First-principles data

HSE06 on r²SCAN geometries run on non-crystalline In-Zn oxide of metal composition In:Zn = 1:1, O atom (bonded to 3 In and 1 Zn; to 2 In and 1 Zn without the defect; 3.24 Å from the defect) at an O vacancy (charge +2; the missing O was bonded to 2 In and 2 Zn; nearest metals In at 2.1 Å, In at 2.2 Å, Zn at 2.4 Å, Zn at 2.7 Å and Zn at 3.3 Å) (remark: such values missed their lab check; a learned potential made the glass) finished: quadrupole coupling C_Q of ¹⁷O = 1.67 MHz
transition-state theory on RPBE//r²SCAN+rVV10 run on (101) surface of α-cristobalite SiO2 with 4.9 Q³ silanols per nm², reaction Ta-O-H* + InMe3 → Ta-O-InMe2* + CH4 (next cycle's ligand exchange; following O-H* + TaCl5 → O-TaCl4* + HCl and then O-TaCl4* + H2O → O-TaCl3(OH)* + HCl and then O-TaCl3(OH)* + H2O → O-TaCl2(OH)2* + HCl and then O-TaCl2(OH)2* + H2O → O-TaCl(OH)3* + HCl and then O-TaCl(OH)3* + H2O → O-Ta(OH)4* + HCl; the grafted Ta is bonded to one O and one OH of the surface), 1.63 nm² cell (remark: r2SCAN+rVV10 missed its lab check on barriers) finished: log10 of the rate of crossing the barrier in s⁻¹ (from the gas at 1 Torr, per free site, 400 °C) = -4.9
RPBE run on N at the Σ9 (114)[1-10] symmetric tilt grain boundary in fcc Rh, 0.82 solute atoms per nm² (remark: the same calculation in r2SCAN missed its lab check) finished: segregation energy from its most stable site in bulk Rh (negative if bound) (most stable site) = -1.08 eV
rev-vdW-DF2//r²SCAN+rVV10 run on amorphous Si3N4 slab bearing 4.3 NH2 and 4.3 NH per square nanometer of surface, etch step (*N)2(*NH)Si(NH2) + HCl(g) → (*N)2(*NH)SiCl + NH3(g) (HCl replacing NH2), at the Si that starts bonded to N at 1.71, N at 1.71, N at 1.81 and N at 1.85 Å, whose 1.71 Å bond breaks, 1.16 nm² cell (remark: not checked against measurements; its edge-sharing tetrahedra may be unusually reactive; one patch of a glass that a learned potential made; one site of one small amorphous model; the surface is metastable, as it has a lower form) finished: reaction energy (from the separated reactants to the separated products) = -0.30 eV, reaction energy (from the separated reactants to the adsorbed products, before desorption) = -0.81 eV, desorption energy of the gaseous product = 0.51 eV
CCSD(T)//ωB97X-D3(BJ) run on the gas-phase dissociation SnF4(OH2) → SnF3(OH2) + F (remark: not checked against measurements) finished: bond dissociation energy at 0 K = 4.87 eV
r²SCAN+rVV10 on rescaled rev-vdW-DF2 geometries run on substitutional Ge at the Ni site 3.3 Å below the Ni/Si-terminated NiSi(010) surface, axes b < a < c (remark: the same calculation in rev-vdW-DF2 missed its lab check on pure metals) finished: substitution energy (Ge taken from solid Ge, Ni returned to ferromagnetic solid Ni) = 3.21 eV, segregation energy (from the like site 5.0 Å deep, negative if this site is favored) = -0.11 eV
r2SCAN meta-GGA run on TiSi2 (Cmcm), vacancy-assisted rhodium migration, on Ti's site, paired with a vacancy of Ti, axes a < c < b, rich limits set by the pure elements or spontaneous vacancies, ignoring other compounds (remark: this method missed its lab check; diffusion in real samples may be far faster) finished: activation energy of diffusion with equilibrium vacancies (Ti-rich) = 6.76 eV, activation energy of diffusion with equilibrium vacancies (Si-rich) = 5.35 eV
TASK run on a Si vacancy near the interface of Si2N2O on Si(001), 0.9 Å into the Si from interface 2, at a site bonded to 1 N + 1 O + 2 Si (remark: one site in one model; shallow levels aren't counted; the carrier is trapped on other atoms nearby; a broken-symmetry spin state) finished: stable charge with the Fermi level at the VBM of Si = 0.00 e, stable charge with the Fermi level at the CBM of Si = -1 e